- Sn2PbBr6 [R-3m, rhombohedral]: r2SCAN+rVV10 shifted to the HSE06 gap direct absorption onset at α = 1 μm⁻¹ 3.09 eV, theoretical onset–gap separation (E_onset − E_gap) 0.38 eV, direct absorption onset at α = 10 μm⁻¹ 3.56 eV, linear absorption coefficient (direct transitions, 589 nm) 0.00 per μm, theoretical maximum power conversion efficiency of a 0.5 μm thick solar cell from direct absorption 3.8 %